PBE+D3(BJ) gives hexagonal NbMoS₄ in P6̄m2, no. 187 a density of 4.879 g/cm³, a mean distance to the nearest neighbour of 2.433 Å, a lattice constant a of 3.226 Å, a lattice constant c of 11.97 Å and a mean distance from the Nb site to its 6 nearest neighbours of 2.451 Å.

DFT (PBE) gives trigonal Ga₂AlAs₃ in P3m1, no. 156 a density of 4.569 g/cm³, a mean distance to the nearest neighbour of 2.485 Å, a lattice constant a of 4.063 Å, a lattice constant c of 9.947 Å and a mean distance from the As site to its 4 nearest neighbours of 2.487 Å.

DFT (PBE) gives NiCr3C4 in Pmmm a density of 6.372 g/cm³, a mean distance to the nearest neighbour of 2.034 Å, a lattice constant a of 2.912 Å, a lattice constant b of 4.104 Å, a lattice constant c of 5.728 Å and a mean distance from the Ni site to its 6 nearest neighbours of 2.047 Å.

r2SCAN+D3(BJ) predicts that AgInO2 in P4/mmm has a density of 7.390 g/cm³, a mean distance to the nearest neighbour of 2.207 Å, a lattice constant a of 4.109 Å, a lattice constant c of 3.389 Å and a mean distance from the In site to its 4 nearest neighbours of 2.055 Å.

DFT (PBEsol) gives CoFeN2 in P-4m2 a density of 6.442 g/cm³, a mean distance to the nearest neighbour of 1.807 Å, a lattice constant a of 2.957 Å, a lattice constant c of 4.209 Å and a mean distance from the Co site to its 4 nearest neighbours of 1.830 Å.

DFT (r2SCAN) gives orthorhombic CoIrPAs in Pmm2, no. 25 a density of 10.39 g/cm³, a mean distance to the nearest neighbour of 2.365 Å, a lattice constant a of 3.521 Å, a lattice constant b of 5.349 Å, a lattice constant c of 6.060 Å and a mean distance from the Ir site to its 8 nearest neighbours of 2.533 Å.

DFT (LDA) gives ScTiN2 in P4/mmm a density of 5.057 g/cm³, a mean distance to the nearest neighbour of 2.146 Å, a lattice constant a of 3.040 Å, a lattice constant c of 4.293 Å and a mean distance from the Sc site to its 6 nearest neighbours of 2.149 Å.

DFT (PBE) gives orthorhombic Ga₃Al₃NP₅ in Pmm2, no. 25 a density of 3.317 g/cm³, a mean distance to the nearest neighbour of 2.301 Å, a lattice constant a of 3.793 Å, a lattice constant b of 3.793 Å, a lattice constant c of 15.97 Å and a mean distance from the P site to its 4 nearest neighbours of 2.359 Å.

r2SCAN+D3(BJ) gives monoclinic AsNbS₄ in Cm, no. 8 a density of 3.920 g/cm³, a mean distance to the nearest neighbour of 2.359 Å, a lattice constant a of 12.29 Å, a lattice constant b of 3.419 Å, a lattice constant c of 6.065 Å and a β of the conventional cell of 100.2 °.

rev-vdW-DF2 predicts that WTiSeTe3 in P3m1 has a density of 7.660 g/cm³, a mean distance to the nearest neighbour of 2.687 Å, a lattice constant a of 3.567 Å, a lattice constant c of 13.65 Å and a mean distance from the Ti site to its 6 nearest neighbours of 2.676 Å.

DFT (PBE) predicts that cubic IrNiSi in F4̄3m, no. 216 has a density of 10.84 g/cm³, a mean distance to the nearest neighbour of 2.403 Å, a lattice constant a of 5.550 Å and a mean distance from the Ir site to its 4 nearest neighbours of 2.403 Å.

DFT (PBEsol) gives Ti2NbCN2 in Imm2 a density of 6.378 g/cm³, a mean distance to the nearest neighbour of 2.114 Å, a lattice constant a of 3.039 Å, a lattice constant b of 4.285 Å, a lattice constant c of 9.145 Å and a mean distance from the Nb site to its 6 nearest neighbours of 2.173 Å.

PBE+D3(BJ) gives monoclinic ordered TaWS₂.₅Te₁.₅ in Cm, no. 8 a density of 8.639 g/cm³, a mean distance to the nearest neighbour of 2.509 Å, a lattice constant a of 26.45 Å, a lattice constant b of 3.260 Å, a lattice constant c of 5.805 Å and a β of the conventional cell of 102.2 °.

PBE+D3(BJ) gives trigonal ordered GaSe₀.₇₅S₀.₂₅ in P3m1, no. 156 (P3m1 order with 0% unlike pairs) a density of 4.812 g/cm³, a mean distance to the nearest neighbour of 2.436 Å, a lattice constant a of 3.728 Å and a lattice constant c of 31.42 Å.

DFT (PBEsol) gives rhombohedral ScSbSe₃ in R3m, no. 160 a density of 5.457 g/cm³, a mean distance to the nearest neighbour of 2.668 Å, a lattice constant a of 3.872 Å, a lattice constant c of 28.38 Å and a mean distance from the Sc site to its 3 nearest neighbours of 2.590 Å.

DFT (PBEsol) predicts that zinc-blende ZnSe in F-43m (+3% biaxial strain in the (001) plane) has a density of 5.259 g/cm³, a mean distance to the nearest neighbour of 2.458 Å, a shortest distance from Zn to its first shell of neighbours of 2.458 Å, a longest distance from Zn to its first shell of neighbours of 2.458 Å and a strain normal to the (001) plane of -3.700 %. As measured, unstrained ZnSe (F-43m) has a density of 5.26 g/cm³ (theoretical density).

DFT (PBE) gives hexagonal WSn₂ in P6₄22, no. 181 a density of 11.76 g/cm³, a mean distance to the nearest neighbour of 2.919 Å, a lattice constant a of 5.237 Å, a lattice constant c of 7.512 Å and a mean distance from the Sn site to its 10 nearest neighbours of 2.985 Å.

DFT (PBE) predicts that cubic ordered In₀.₂₅Ga₀.₇₅As in P4̄3m, no. 215 has a density of 5.111 g/cm³, a mean distance to the nearest neighbour of 2.530 Å, a lattice constant a of 5.874 Å and a mean distance from the In site to its 4 nearest neighbours of 2.631 Å.

DFT (PBEsol) predicts that PbBi2ZrO6 in I-42m has a density of 8.570 g/cm³, a mean distance to the nearest neighbour of 2.241 Å, a lattice constant a of 5.845 Å, a lattice constant c of 9.216 Å and a mean distance from the Bi site to its 6 nearest neighbours of 2.312 Å.

DFT (PBE) predicts that tetragonal Mo in I4/mmm, no. 139 has a density of 9.870 g/cm³, a mean distance to the nearest neighbour of 2.639 Å, a lattice constant a of 2.639 Å, a lattice constant c of 4.636 Å and a mean distance from the Mo site to its 12 nearest neighbours of 2.864 Å. As measured, Mo (bc cubic, Im-3m) has a density of 10.2 g/cm³ (293 K).

DFT (PBE) gives trigonal Ga₃PAs₂ in P3m1, no. 156 (P3m1 order with 33% unlike pairs) a density of 4.750 g/cm³, a mean distance to the nearest neighbour of 2.435 Å, a lattice constant a of 3.993 Å and a lattice constant c of 19.75 Å.

DFT (PBEsol) gives cubic Ti₄CN₃ in Pm3̄m, no. 221 (+0.5% uniaxial strain along [110]) a density of 5.392 g/cm³, a mean distance to the nearest neighbour of 2.110 Å, a shortest distance from C to its first shell of neighbours of 2.110 Å, a longest distance from C to its first shell of neighbours of 2.116 Å and a mean transverse strain of -0.110 %.

DFT (PBEsol) predicts that nickeline (NiAs) (started as P63/mmc) has a density of 8.003 g/cm³, a mean distance to the nearest neighbour of 2.418 Å, a lattice constant a of 3.600 Å, a lattice constant c of 4.940 Å and a shortest distance from Ni to another atom of 2.418 Å. In experiments on it, the density is 7.7 g/cm³ (nickeline) and a = 3.619, c = 5.034 Å (NiAs type, 298 K).

DFT (r2SCAN) predicts that tetragonal In in I4₁/amd, no. 141 has a density of 6.955 g/cm³, a mean distance to the nearest neighbour of 3.061 Å, a lattice constant a of 5.920 Å, a lattice constant c of 3.129 Å and a mean distance from the In site to its 6 nearest neighbours of 3.084 Å. Experiment gives In (A6, I4/mmm) a density of 7.31 g/cm³ (298 K).

DFT (PBEsol) gives monoclinic ordered CaSiSe₁.₅Te₁.₅ in Cm, no. 8 a density of 4.736 g/cm³, a mean distance to the nearest neighbour of 2.593 Å, a lattice constant a of 17.71 Å, a lattice constant b of 4.059 Å, a lattice constant c of 7.684 Å and a β of the conventional cell of 106.3 °.

DFT (PBEsol) predicts that GeSc2Se2Te2 in Imm2 has a density of 5.392 g/cm³, a mean distance to the nearest neighbour of 2.695 Å, a lattice constant a of 5.597 Å, a lattice constant b of 5.692 Å and a lattice constant c of 11.13 Å.

DFT (PBEsol) predicts that Zr2GeSiO8 in I-4 has a density of 5.633 g/cm³, a mean distance to the nearest neighbour of 1.789 Å, a lattice constant a of 4.803 Å and a mean distance from the Zr site to its 8 nearest neighbours of 2.200 Å.

DFT (PBE) gives rhombohedral Mn₂Pt₂GaBi in R3m, no. 160 (spins alternating (0001) planes) a density of 10.75 g/cm³ and a mean distance to the nearest neighbour of 2.600 Å.

DFT (PBEsol) gives cubic CoNi₃Al₄ in Im3̄m, no. 229 (+0.5% biaxial strain in the (001) plane) a density of 6.100 g/cm³, a mean distance to the nearest neighbour of 2.475 Å, a shortest distance from Ni to its first shell of neighbours of 2.475 Å, a longest distance from Ni to its first shell of neighbours of 2.475 Å and a strain normal to the (001) plane of -0.693 %.

DFT (PBEsol) gives MoVN2 in P4/mmm a density of 7.878 g/cm³, a mean distance to the nearest neighbour of 2.090 Å, a lattice constant a of 2.970 Å, a lattice constant c of 4.180 Å and a mean distance from the Mo site to its 6 nearest neighbours of 2.097 Å.

DFT (r2SCAN) gives rock salt SnSb in Fm3̄m, no. 225 (+3% biaxial strain in the (001) plane) a density of 6.551 g/cm³, a mean distance to the nearest neighbour of 3.047 Å, a shortest distance from Sb to its first shell of neighbours of 3.047 Å, a longest distance from Sb to its first shell of neighbours of 3.163 Å and a strain normal to the (001) plane of -0.769 %. When unstrained SnSb (B1, Fm-3m) is measured, the density is 6.94 g/cm³.

DFT (PBEsol) predicts that orthorhombic ZnTe in Cmcm, no. 63 has a density of 7.002 g/cm³, a mean distance to the nearest neighbour of 2.837 Å, a lattice constant a of 3.994 Å, a lattice constant b of 6.949 Å, a lattice constant c of 6.596 Å and a mean distance from the Zn site to its 8 nearest neighbours of 2.954 Å. Measurements on ZnTe (cubic, F-43m) find a density of 5.72 g/cm³ (298 K).